DFT results

Task: estimate the ωB97M-V/SMD//B3LYP-D4 with 12 explicit outer waters result for aqueous [Ge(C7H5O3)(OH)3(H2O)] (trigonal bipyramidal, singlet, ligand bound by 1 carboxyl O, protonated at phenolic O; ligand, in any protonation state: salicylate).
Answer: total IAO charge on the outer water molecules 0.11 e

Q: What does ωB97M-V/SMD//B3LYP-D4 with 12 explicit outer waters give for aqueous [WO(C2H4NO2)(OH)2(H2O)] (octahedral, doublet, ligand bound by 1 amine N and 1 carboxyl O; ligand, in any protonation state: glycinate)?
A: The total IAO charge on the outer water molecules is -0.01 e.

Q: What does ωB97M-V/SMD//B3LYP-D4 with 12 explicit outer waters give for the [WO2(C7H4O3)(OH)(H2O)]⁻ anion in water (octahedral, singlet, ligand bound by 1 carboxyl O and 1 phenolic O; ligand, in any protonation state: salicylate)?
A: The total IAO charge on the outer water molecules is -0.08 e.

Q: What does ωB97M-V/SMD//B3LYP-D4 with 12 explicit outer waters give for aqueous [Cr(H2PO4)2(H2O)4]⁺ (octahedral, quartet, ligand bound by 2 phosphoryl O, protonated at phosphoryl O ×4; ligand, in any protonation state: phosphate)?
A: The total IAO charge on the outer water molecules is 0.57 e.